First-principles data

an antiparallel bilayer of HfSe2 sliding from AbC AcB to AbC BaC stacking, at -4% biaxial strain, sites lettered from the bottom, anions in capitals | r2SCAN+rVV10 (remark: this method missed its lab check) | shear DW width (FK model): 4.86 nm
the gas-phase ion-pair formation e⁻ + OsMe4 → OsMe3⁺ + CH3⁻ + e⁻ | B2GP-PLYP-D3(BJ)//ωB97X-D3(BJ) (remark: not checked against measurements) | thermochemical onset at 0 K: 10.17 eV
cubic Cu (Fm-3m), decohesion at a (111) layer of interstitial nitrogen atoms, nitrogen sheet concentration 4.52/nm², equivalent to 1 in every 4 primitive planar cells, neutral supercell, split at an interlayer distance of 2.06 Å and then relaxed, N on the exposed face | r²SCAN | N Bader charge: -0.91 e | minimum N-Cu distance: 1.811 angstrom | height of nitrogen relative to the outermost substrate atom: 1.00 angstrom
MgO (Fm-3m), S on O's site, in its lowest form at each charge | r²SCAN (remark: not checked against measurements) | one third of the trace of the isotropic elastic dipole tensor, Tr(P)/3, in the 0 charge state (positive if the defect expands the lattice): 17.6 eV
amorphous HfO2 and amorphous SiO2 between TiN(001) electrodes with 1.7 more O per nm², O atom (bonded to 2 Si at 1.63 to 1.65 Å with an angle of 125°; 3.9 Å into the amorphous SiO2 from the electrode's outer plane) in a stack | PBEsol ΔSCF on r2SCAN geometries (remark: atoms' shifts narrowly missed their lab check; one small model of the interface; the shift's zero is unsure by a few tenths of an eV; includes this model's interface dipole) | O 1s core-electron binding energy shift (ΔCEBE), zeroed at the mean for amorphous HfO2 lying 3 to 5.5 Å from the metal: 0.83 eV | O 1s core-level shift in the initial-state approximation with respect to the mean line in the amorphous HfO2 between 3 and 5.5 Å from the metal: -0.38 eV | final-state (relaxation) component of the O 1s chemical shift referenced to the mean peak position in amorphous HfO2 at 3 to 5.5 Å from the metal: 1.21 eV
A15 Nb3Al (Pm-3n) | RPBE (remark: not checked against measurements; the lattice has imaginary phonons at 295 K in one or more functionals) | combined area of the spin-up and spin-down Fermi surfaces: 40.4 Å⁻² | mean Fermi velocity vF: 2.80 ×10⁵ m/s | N(EF): 1.87 states/(eV atom)
wurtzite AlN with Ca on 12.5% of the cation sites and Ge on 12.5% of the cation sites, stress-free, one quasi-random Al36Ca6Ge6N48 cell, uniform polarization reversal through the layered hexagonal structure | r²SCAN (remark: not checked against measurements) | switching barrier Eb: 281.8 meV per formula unit | E_reversed − E_initial (dopants fixed in place): -7.3 meV per formula unit | ½ΔP on switching, c-axis component: 128.0 μC/cm2
amorphous In-Ga-Zn oxide (In:Ga:Zn = 1:4:1), Ga atom (neighbours O at 1.82, 1.82 and 1.91 Å; nearest metal Ga at 3.13 Å; 1.73 Å from the defect) with the most spin in its sphere at an O vacancy (charge +1; the missing O was bonded to 3 Ga; nearest metals Ga at 1.7 Å, Ga at 2.0 Å, Ga at 2.1 Å, Ga at 2.8 Å and Ga at 3.4 Å) | HSE06 on r2SCAN geometries (remark: not checked against measurements; a learned potential made the glass; this method's Ga and In couplings were 30 to 70% too small in two measured radicals; the isotropic part lacks core polarization; this form is never the stable one in HSE06) | a_iso for ⁶⁹Ga: 2034 MHz | principal value of A(⁶⁹Ga) with the smallest magnitude: 1957 MHz | principal ⁶⁹Ga hyperfine coupling constant of intermediate magnitude: 1960 MHz | ⁶⁹Ga hyperfine coupling Azz (largest-magnitude principal value): 2185 MHz
amorphous CaMgSi2O6 with one added Co atom, charge state q = +1, electron chemical potential at midgap, average over the cells' most stable sites | HSE06 on r2SCAN geometries (remark: not checked against measurements; a learned potential made the glass; the glass settled further in some cells) | solution energy referenced to the isolated Co atom: -2.65 eV
freestanding (-111)-oriented monoclinic HfO2 (P21/c) thin film with a thickness of 2 cation layers, O → 2 F substitution, 4 per 44 Å² on each side | HSE06 on r2SCAN+rVV10 geometries (remark: not checked against measurements; it may have no barrier to the lower form; only metastable) | surface energy (mean of both faces, relative to the crystal and free HF and H2O at 0 K): -0.81 J m⁻² | energy above the monoclinic bulk (space group P21/c), with HF and H2O referenced to the free molecules at 0 K: -553.3 meV per cation | reaction energy ΔEr of the pristine film with HF, releasing H2O, per O replaced by 2 F (negative if favourable): -1.297 eV | absolute vacuum-level difference between the two surfaces: 0.00 eV | IP − IP_bare (each from the bulk valence band edge and averaged over both faces): 3.20 eV
product adduct in the gas-phase ligand-exchange reaction of SnCl4 with AlI3 to give SnCl3I and AlClI2, spin singlet | ωB97M-V//ωB97X-D3(BJ) (remark: not checked against measurements) | ΔH_298 with respect to the isolated reactants: -75.4 kJ mol⁻¹
amorphous In-Ga-Zn oxide (In:Ga:Zn = 5:1:3), In atom (neighbours O at 2.11, 2.12, 2.13, 2.15 and 2.29 Å; nearest metal In at 3.18 Å), defect-free, quenched sample 4 | r²SCAN (remark: not checked against measurements; a learned potential made the glass) | In 1s binding energy shift without final-state effects, relative to the In average in the defect-free film: 0.41 eV
gas-phase dissociation Si(nBu)Cl2⁺ → SiCl2⁺ + nBu | ωB97M-V//ωB97X-D3(BJ) (remark: not checked against measurements) | dissociation energy D_0: 4.79 eV
a-SiO2 with an OH site density of 4.1 sites/nm², reaction [CHO2]* + MoO2Cl2 → Cl* + [CHO2]MoO2Cl at a full inhibitor layer of HCOOH (bound by HCOOH + OH* → CHO2* + H2O; 4.1 per nm²), 1.45 nm² slab cell, gas phase at 10 Pa | transition-state theory on ωB97M-V//r2SCAN+rVV10 (remark: not checked against measurements; an unconfirmed saddle; one patch of a glass that a learned potential made; the slab has a lower form; with estimated vibrations) | Arrhenius activation energy Ea with the adsorbed state as initial state, T = 400 °C: 1.89 eV | log10 of the first-order rate constant for reaction of the adsorbed species, in s⁻¹, at 400 °C: -1.8 | log10 of the rate constant of the reverse reaction in s⁻¹ at 400 °C: 4.6 | log10 γ (γ = reaction probability per collision) at 400 °C: -11.8
Si-I, nearest-neighbor Li_i–Al_Si pair, charge 0, atom: Al with 4 Si at 2.37 to 2.47 Å and 1 Li at 2.44 Å, part of the defect | HSE06 ΔSCF on r2SCAN geometries (remark: such values missed their lab check, which had only other elements; one k-point can split like atoms by about 0.3 eV) | Al 2p core-level binding energy shift relative to substitutional Al on the Si site in charge state -1: 0.57 eV
vacuum-separated Hf0.5Zr0.5O2 (101) slab containing 8 cation planes and constructed from the non-centrosymmetric orthorhombic structure (space group Pca2_1), P ∥ c, alternating Hf/Zr planes, 2 × (OH⁻ on the P+ face, H⁺ on the P− face) adsorbed per 37 Å² | PBEsol on r2SCAN+rVV10 geometries (remark: not checked against measurements; it may have no barrier to the lower form; sensitive to the arrangement of H; only metastable) | vacuum level difference between the polar faces (positive minus negative): 0.43 eV
orthorhombic Si2CN4 (Aea2), Al_C | r²SCAN (remark: the spin is unsure) | local magnetic moment on the Al atom in charge state 0, within its PAW sphere: -0.02 Bohr magnetons
tetragonal (P42/nmc) Hf0.5Zr0.5O2 with Fe on 18.8% of the cation sites and compensating vacancies on 4.69% of the O sites, stress-free, one quasi-random Hf13Zr13Fe6O61 cell | r²SCAN (remark: the same calculation in r2SCAN+rVV10 missed its lab check; the tetragonal cell is distorted, and is tetragonal only on average) | relative energy (polar Pca2_1 phase = 0): -22.4 meV per formula unit
zinc-blende SiGe, Ga diffusing interstitially, an ordered alloy, path: the lowest for long-range travel, charge +1 | r²SCAN (remark: not checked against measurements) | minimum eigenvalue of ΔPij = Pij(saddle) − ⟨Pij(ground state)⟩, averaged over orientations, P being the elastic dipole tensor (positive for expansion): -7.6 eV | intermediate principal value of the saddle-point elastic dipole tensor relative to the orientation-averaged ground state (positive = expansive): 6.8 eV | ΔP_max, largest principal elastic dipole of the transition state after subtracting the orientation-averaged ground-state dipole (positive for dilatation of the crystal): 6.8 eV
gas-phase dissociative electron attachment e⁻ + InCl2(NEt2) → InCl2 + NEt2⁻ | PBE0-D3(BJ)//ωB97X-D3(BJ) (remark: not checked against measurements) | thermochemical onset at 0 K: 1.63 eV
NH2- and NH-covered beta-phase Si3N4(0001) (6.0 and 6.0 per nm², respectively), surface N atom (bonded to H and Si, and to Si of the adsorbate; donating an H bond to N; level with the adsorbate-free surface's top heavy atom) beside the adsorbed product of the step N-H* + SiH2(NHtBu)2 → N-SiH2(NHtBu)* + tBuNH2, surface coverage 0.67 nm⁻² | PBEsol ΔSCF on r2SCAN+rVV10 geometries (remark: its lab check passed, but had no case like this; the product may have lower forms) | nitrogen 1s ionisation energy referred to the adsorbate-free surface's vacuum level after calibration against a single measured line: 401.46 eV | N 1s binding energy shift relative to the substrate peak: 0.91 eV
SiBrCl adsorbed on Si-terminated HfSi(210) (axes b < c < a) | rev-vdW-DF2 | Bader charge on the adsorbate (net): -0.72 e | ΔΦ_ads at an area of 1.07 nm² per adsorbate: 0.13 eV | upper end of the adsorbate's harmonic vibrational spectrum: 345 cm-1
amorphous gallium zinc oxide with an atomic Ga:Zn ratio of 1:1, O atom (bonded to 2 Ga and 2 Zn; 2.71 Å from the defect) at interstitial H (charge -1; as H on metal; nearest metals Zn at 1.6 Å, Ga at 2.2 Å, Ga at 2.4 Å, Ga at 2.9 Å and Ga at 3.0 Å) | r²SCAN (remark: such values missed their lab check; a learned potential made the glass; usually not the lowest form at this charge) | ¹⁷O NMR quadrupolar coupling parameter C_Q: 2.67 MHz | η (EFG): 0.24
amorphous In-Ga-Zn oxide (In:Ga:Zn = 4:2:3), In atom (neighbours O at 2.12, 2.13, 2.15 and 2.22 Å; H at 1.87 Å; nearest metal In at 3.10 Å; 1.87 Å from the defect) at an O vacancy holding one H (charge +1; as H on metal; the missing O was bonded to 2 In and 1 Zn; nearest metals In at 2.0 Å, Zn at 2.1 Å, In at 2.1 Å, Ga at 3.5 Å and In at 3.5 Å) | HSE06 on r2SCAN geometries (remark: such values missed their lab check, which had only other elements; a learned potential made the glass) | quadrupole coupling constant C_Q of ¹¹⁵In: 165 MHz | η (EFG): 0.66